Ru(0001)-(2×2) with 0.25 ML of O in hcp sites, surface Ru atom (bonded to 9 Ru, and to Si of the adsorbate; 1.2 Å below the adsorbate-free surface's top heavy atom) beside reacted Si(nPr)Cl3 (split into C3H7ClSi (on O and Ru) and 2 × Cl (on Ru)), adsorbate coverage of 0.99 per nm² by r2SCAN+rVV10 (remark: other products may be lower) => shortest Ru–Ru bond 2.55 Å, longest Ru–Ru bond length 2.80 Å, surface–adsorbate Ru–Si bond length 2.35 Å